First-principles data

[DFT-r2SCAN] SrAsP2 (P-1), on the lattice of BaAsP2: ΘD (elastic) = 248.1 K